Simulation summary

- the reaction Al(N(CH3)2)3Cl* → Al(N(CH3)2)3* + Cl* on Al-terminated Al3Ti(110): r2SCAN+rVV10//rev-vdW-DF2 (remark: the same calculation in rev-vdW-DF2 missed its lab check) intrinsic activation energy of the surface step, from the adsorbed reactant 0.88 eV
- Si(CH3)3(N(CH3)2)* decomposition to Si(CH3)3* and N(CH3)2* over Mo(110): RPBE//rev-vdW-DF2 (remark: a lower path, on which other bonds change too, may exist; only an estimate, as no saddle converged; the reactant is unbound in this method, so this means little) intrinsic activation energy of the surface step, from the adsorbed reactant 1.27 eV
- the reaction Cu(cyclo[CH2CH2CHCHCH2CHCHCH])(hfac)* → Cu(hfac)* + cyclo[CH2CH2CHCHCH2CHCHCH]* on Al-terminated θ-CuAl2(001), hfac: hexafluoroacetylacetonate: rev-vdW-DF2 (remark: this method missed its lab check; a pose with a barely broken bond is lower; the saddle has no imaginary mode on a rigid slab; further bonds break past the saddle) intrinsic activation energy of the surface step, from the adsorbed reactant 1.21 eV
- dissociation of adsorbed Al(CH3)F into adsorbed AlF and CH3 on the Al-terminated RuAl(100) surface: rev-vdW-DF2 (remark: this method missed its lab check) intrinsic activation energy of the surface step, from the adsorbed reactant 0.60 eV
- the reaction CCCH2CH(O)CC* → CCCH2CHO* + C2* on W(110): RPBE//rev-vdW-DF2 (remark: the barrier may be too low, as DFT didn't follow the whole path) intrinsic activation energy of the surface step, from the adsorbed reactant 0.56 eV
- surface reaction CpAl(N(CH3)2)2(ads) → Al(N(CH3)2)2(ads) + Cp(ads) on Al/Co-terminated CoAl(110): optB88-vdW//rev-vdW-DF2 (remark: the same calculation in rev-vdW-DF2 missed its lab check; the program warned about an electronic state) intrinsic activation energy of the surface step, from the adsorbed reactant 0.45 eV
- SiClN(CH3)2(ads) → N(CH3)2(ads) + SiCl(ads) on C49-TiSi2(021) (Si termination, a < c < b): r2SCAN+rVV10//rev-vdW-DF2 (remark: the same calculation in rev-vdW-DF2 missed its lab check) intrinsic activation energy of the surface step, from the adsorbed reactant 0.33 eV
- surface reaction Ta(NH2)F2* → TaF2* + NH2* on the N termination of ε-phase TaN(10-11): RPBE//rev-vdW-DF2 intrinsic activation energy of the surface step, from the adsorbed reactant 0.55 eV
- CH3C(CH2)(CH3)N_ads → CH3C(CH2)CH3_ads + N_ads on silicon-terminated tetragonal WSi2(112): RPBE//rev-vdW-DF2 intrinsic activation energy of the surface step, from the adsorbed reactant 0.47 eV
- the reaction CH3NC(CH3)O* → CH3NC(CH2)O* + H* on Ru(10-11): RPBE//rev-vdW-DF2 intrinsic activation energy of the surface step, from the adsorbed reactant 0.61 eV
- reaction Al(N(CH3)2)3* → Al(N(CH3)2)2* + N(CH3)2* on Al/Rh-terminated RhAl(110) precovered with 12.4 F per nm², 1.77 nm² of surface per periodic cell: rev-vdW-DF2 (remark: this method missed its lab check on clean surfaces' barriers; the surface itself rearranges; the layer rearranges into a higher form than its reference, and a lower one may exist; an adsorbed state may be short-lived; the layer has a lower arrangement that the search missed; the layer rearranges into a lower form than its reference; may include a further rebuilding of the surface) intrinsic activation energy of the surface step, from the adsorbed reactant 0.21 eV
- dissociation of adsorbed CH2CNHCH into adsorbed CH2CNHC and H on Rh(111): r2SCAN+rVV10//rev-vdW-DF2 (remark: the same calculation in rev-vdW-DF2 missed its lab check; the slab's lower magnetic state isn't used) intrinsic activation energy of the surface step, from the adsorbed reactant 0.66 eV
- the reaction IrCp(CO)2* → IrCp(CO)* + CO* on Si-terminated IrSi(011) (axes b < a < c): rev-vdW-DF2 (remark: this method missed its lab check) intrinsic activation energy of the surface step, from the adsorbed reactant 0.17 eV, energy of the activated complex relative to the reactant in the gas phase -2.06 eV
- the reaction cyclo[CH2CH2CH2CH2CH2]* → cyclo[CH2CH2CH2CH2CH]* + H* on Ru/Si-terminated CsCl-type RuSi(110): optB88-vdW//rev-vdW-DF2 (remark: the same calculation in rev-vdW-DF2 missed its lab check) intrinsic activation energy of the surface step, from the adsorbed reactant 1.14 eV, energy of the activated complex relative to the reactant in the gas phase 0.52 eV
- the reaction CH3NH* → CH2NH* + H* on Si-terminated CoSi2(111): r2SCAN+rVV10//rev-vdW-DF2 (remark: the same calculation in rev-vdW-DF2 missed its lab check) intrinsic activation energy of the surface step, from the adsorbed reactant 1.54 eV
- the reaction cyclo[CCHCHCHCH]* → cyclo[CCCHCHCH]* + H* on Si-terminated Mo3Si(110): RPBE//rev-vdW-DF2 intrinsic activation energy of the surface step, from the adsorbed reactant 0.99 eV